Calculated properties

Compound & System & Method & Remark & Result \\
\hline
a 3-atom Sb cluster on Mo(110) & lowest heaped or upright form & r2SCAN+rVV10 & - & shortest Sb-Sb distance within the cluster 2.76 Å; shortest distance to a surface Mo atom 2.66 Å; net Bader charge on the cluster -0.69 e; net Hirshfeld spin moment on the cluster 0.0 μB; adhesion energy against the free cluster frozen in this shape (positive if bound) 6.56 eV \\
5-atom Sb cluster on the bare (001) surface of tetragonal, β-Mo$_{2}$N-type W$_{2}$N & lowest flat-lying form & DFT (PBEsol) & the surface is metastable, as it has a lower form & shortest Sb-Sb distance within the cluster 2.80 Å; shortest distance to a surface W atom 2.78 Å; net Bader charge on the cluster -0.91 e; net Hirshfeld spin moment on the cluster 0.0 μB; adhesion energy against the free cluster frozen in this shape (positive if bound) 17.99 eV \\
a 5-atom Sb cluster on α-cristobalite SiO2(101) with 4.9 single silanols per nm² & lowest heaped or upright form & r2SCAN+rVV10 & - & shortest Sb-Sb distance within the cluster 2.80 Å; shortest distance to a surface H atom 2.90 Å; net Bader charge on the cluster 0.12 e; net Hirshfeld spin moment on the cluster 0.9 μB; adhesion energy against the free cluster frozen in this shape (positive if bound) 0.68 eV \\
Sb6 cluster adsorbed on Si(111) with 1 ML H (H to top Si atom ratio of 1:1) & lowest flat-lying form & r2SCAN+rVV10 & the flat form isn't level & shortest Sb-Sb distance within the cluster 2.67 Å; shortest distance to a surface H atom 2.82 Å; net Bader charge on the cluster 0.09 e; net Hirshfeld spin moment on the cluster 0.1 μB; adhesion energy against the free cluster frozen in this shape (positive if bound) 0.71 eV \\
Sb5 cluster adsorbed on monolayer WSe$_{2}$ & lowest flat-lying form & r2SCAN+rVV10 & - & shortest Sb-Sb distance within the cluster 2.67 Å; shortest distance to a surface Se atom 3.60 Å; net Bader charge on the cluster 0.09 e; net Hirshfeld spin moment on the cluster 0.9 μB; adhesion energy against the free cluster frozen in this shape (positive if bound) 0.91 eV \\
Sb_2/GaN(10$\bar{1}$0) (clean surface) & lowest flat-lying form & r2SCAN+rVV10 & - & shortest Sb-Sb distance within the cluster 2.93 Å; shortest distance to a surface N atom 2.18 Å; net Bader charge on the cluster 0.56 e; net Hirshfeld spin moment on the cluster 0.0 μB; adhesion energy against the free cluster frozen in this shape (positive if bound) 4.11 eV \\
Sb2 cluster on freestanding monolayer MoS$_{2}$ with one in 16 top S atoms missing & lowest flat-lying form & r2SCAN+rVV10 & the flat form isn't level & shortest Sb-Sb distance within the cluster 2.79 Å; shortest distance to a surface S atom 2.47 Å; net Bader charge on the cluster 0.34 e; net Hirshfeld spin moment on the cluster 0.0 μB; adhesion energy against the free cluster frozen in this shape (positive if bound) 2.22 eV \\
a 5-atom Sb cluster on bare β-Mo2N(001) & lowest flat-lying form & DFT (PBEsol) & - & shortest Sb-Sb distance within the cluster 3.33 Å; shortest distance to a surface N atom 2.36 Å; net Bader charge on the cluster -0.50 e; net Hirshfeld spin moment on the cluster 0.0 μB; adhesion energy against the free cluster frozen in this shape (positive if bound) 15.89 eV \\
Sb_5/Gr & lowest heaped or upright form & r2SCAN+rVV10 & - & shortest Sb-Sb distance within the cluster 2.80 Å; shortest distance to a surface C atom 3.71 Å; net Bader charge on the cluster 0.05 e; net Hirshfeld spin moment on the cluster 1.0 μB; adhesion energy against the free cluster frozen in this shape (positive if bound) 0.58 eV \\
Sb ad-cluster of 5 atoms on W(110) & lowest flat-lying form & r2SCAN+rVV10 & - & shortest Sb-Sb distance within the cluster 3.13 Å; shortest distance to a surface W atom 2.67 Å; net Bader charge on the cluster -1.06 e; net Hirshfeld spin moment on the cluster 0.0 μB; adhesion energy against the free cluster frozen in this shape (positive if bound) 18.61 eV \\
Sb ad-cluster of 4 atoms on Cu(111) & lowest flat-lying form & r2SCAN+rVV10 & - & shortest Sb-Sb distance within the cluster 2.94 Å; shortest distance to a surface Cu atom 2.57 Å; net Bader charge on the cluster 0.25 e; net Hirshfeld spin moment on the cluster 0.0 μB; adhesion energy against the free cluster frozen in this shape (positive if bound) 7.70 eV \\
a 4-atom Sb cluster on Ta(110) & lowest heaped or upright form & r2SCAN+rVV10 & - & shortest Sb-Sb distance within the cluster 2.65 Å; shortest distance to a surface Ta atom 2.76 Å; net Bader charge on the cluster -1.28 e; net Hirshfeld spin moment on the cluster 0.0 μB; adhesion energy against the free cluster frozen in this shape (positive if bound) 8.10 eV \\
cluster of 2 Sb atoms on the clean Ti termination of TiN(111) & lowest flat-lying form & DFT (PBEsol) & the slab's magnetism may be an artefact & shortest Sb-Sb distance within the cluster 3.35 Å; shortest distance to a surface Ti atom 2.78 Å; net Bader charge on the cluster -1.59 e; net Hirshfeld spin moment on the cluster 0.0 μB; adhesion energy against the free cluster frozen in this shape (positive if bound) 8.69 eV \\
Sb_6 cluster on bare TaN(100) with a distorted cubic structure of the substrate & lowest flat-lying form & DFT (PBEsol) & a soft, vacancy-free slab, unlike the real crystal & shortest Sb-Sb distance within the cluster 2.85 Å; shortest distance to a surface Ta atom 2.83 Å; net Bader charge on the cluster -1.36 e; net Hirshfeld spin moment on the cluster 0.0 μB; adhesion energy against the free cluster frozen in this shape (positive if bound) 10.24 eV \\
a 4-atom Sb cluster on monolayer WS2 & lowest flat-lying form & r2SCAN+rVV10 & the flat form isn't level & shortest Sb-Sb distance within the cluster 2.77 Å; shortest distance to a surface S atom 3.59 Å; net Bader charge on the cluster 0.13 e; net Hirshfeld spin moment on the cluster 0.0 μB; adhesion energy against the free cluster frozen in this shape (positive if bound) 0.64 eV \\